{"compound": "CaSn2S5", "space_group": "P-1", "system": "(110) surface, t_film = 7.7 Å", "method": "PET-MAD-S 1.6 (machine-learned potential)", "surface energy [J/m²]": 0.25}
{"compound": "alpha-PbO2", "space_group": "Pbcn", "system": "Fe-on-Pb substitution, 25% Fe doping", "method": "PBEsol+DMFT", "largest lasting moment of a d shell in the paramagnet [μB]": 2.158, "largest instantaneous moment of a d shell [μB]": 2.507}
{"compound": "Nb3WMo8", "space_group": "Immm", "method": "DFT-r2SCAN", "volume [Å³ per atom]": 16.2}
{"compound": "Cs2ZnSnTe4", "space_group": "I-42m", "system": "(100) surface, t_film = 9.0 Å", "method": "DFT-HSE06", "mean distance to the nearest neighbour [Å]": 2.975, "distance between the film's outermost nuclei [Å]": 7.569, "shortest distance between two atoms [Å]": 2.709}
{"compound": "Ba2AuO2I", "space_group": "R-3m", "method": "MACE-MPA-0 (machine-learned potential)", "shear modulus (Hill average) [GPa]": 12.60, "Young's modulus (Hill average) [GPa]": 34.14, "elastic constant C11 [GPa]": 57.14, "elastic constant C12 [GPa]": 31.77, "elastic constant C13 [GPa]": 26.41, "elastic constant C33 [GPa]": 69.02}
{"compound": "CoNiCu2", "space_group": "P-6m2", "system": "Au-on-Ni substitution, 1 out of 9", "method": "DFT-PBEsol", "density of states within about 0.4 eV of the Fermi level [states/eV per atom]": 0.972, "spin polarisation near the Fermi level [%]": -47.91, "net spin moment of the cell [μB]": 15.64, "largest spin moment on one atom [μB]": 1.597}
{"compound": "CaLaPt4Sn2", "space_group": "P-6m2", "system": "neutral Ca interstitial, 32-atom cell, from the pure elements", "method": "DFT-r2SCAN", "formation energy [eV]": 0.57}
{"compound": "SnGeSeTe", "space_group": "Cc", "system": "In-on-Sn substitution, 1 out of 8", "method": "DFT-PBEsol", "theoretical gap between filled and empty levels [eV]": 0.000}
{"compound": "Pt8Pd", "system": "(110) film, about 12 Å thick ({100} on the underlying cubic axes), with Ir for the outermost Pt", "method": "HSE12s", "density of states within about 0.2 eV of the Fermi level [states/eV per atom]": 0.842}
{"compound": "W3GeSi5", "space_group": "Fmm2", "system": "Nb-on-W substitution (next to 3 Ge and 7 Si), 16.7% Nb doping", "method": "DFT-PBEsol", "density of states within about 0.4 eV of the Fermi level [states/eV per atom]": 0.220}
{"compound": "La3Pt4ZnCd3", "space_group": "Cm", "method": "DFT-r2SCAN", "volume [Å³ per atom]": 22.5}
{"compound": "Li4AgCu", "space_group": "Amm2", "method": "DFT-HSE06", "formation energy [eV per atom]": -0.07}